[HSE06+SOC] GaAs/Al0.3125Ga0.6875As0.75P0.25 on GaAs(001): CBM of the second layer relative to the first layer = 0.324 eV, VBM of the first layer relative to the second layer = 0.252 eV, computed band gap Eg of the first layer = 1.30 eV, computed band gap Eg of the second layer = 1.88 eV
[HSE06+SOC] Al0.625In0.375Sb–Al0.25In0.75Sb heterointerface (substrate: Al0.625In0.375Sb(001)): CBM of the second layer relative to the first layer = -0.415 eV, VBM of the first layer relative to the second layer = -0.237 eV, computed band gap Eg of the first layer = 1.23 eV, computed band gap Eg of the second layer = 0.573 eV
[r²SCAN+rVV10] cubic zinc sulfide (110) grown on copper tantalum sulfide (110): work of separation = 0.803 J m-2, minimum interfacial distance = 2.19 angstrom, interfacial dipole shift = 0.285 eV
[r²SCAN+rVV10] potassium cuprate(III) (010) grown on cubic germanium telluride (100): work of separation = 0.201 J m-2, minimum interfacial distance = 3.47 angstrom, interfacial dipole shift = -1.03 eV
[HSE06+SOC] Si/Si0.59375Ge0.40625 on Si(001): CBM of the second layer relative to the first layer = 0.137 eV, VBM of the first layer relative to the second layer = -0.429 eV, computed band gap Eg of the first layer = 1.12 eV, computed band gap Eg of the second layer = 0.831 eV
[r²SCAN+rVV10] ruthenium monosilicide (110) grown on tin dioxide (100): work of separation = 2.25 J m-2, minimum interfacial distance = 1.63 angstrom, interfacial dipole shift = -0.697 eV
[r²SCAN with HSE06 band edges] Ir3Sc on amorphous Al2O3 (remark: a learned potential made the glass; doubtful): φBp = 4.16 eV
[r²SCAN+rVV10 with HSE06 band edges] R-3m KHoS2(0001) on I222 Ag2BaSnSe4(010) (remark: 4f levels left out): VBM of the film relative to the substrate = 0.609 eV, CBM of the film relative to the substrate = 2.92 eV
[r2SCAN] hexagonal Hf3GaC2 (space group P63/mmc): total magnetic moment per atom = 0.0 μ_B/atom
[HSE06+SOC] Al0.6875In0.3125N–Ga0.25Al0.75N heterointerface (substrate: Al0.125Ga0.875N(10−10)): CBM of the second layer relative to the first layer = 1.01 eV, computed band gap Eg of the second layer = 4.60 eV
[r²SCAN+rVV10] zirconium disilicide (010) grown on rhombohedral germanium telluride (11-20): minimum interfacial distance = 2.44 angstrom, interfacial dipole shift = -1.04 eV
[r²SCAN+rVV10] chrome carbide (001) grown on nickel monosilicide (001): work of separation = 3.89 J m-2, minimum interfacial distance = 1.96 angstrom, contact potential difference (CPD) = 0.246 eV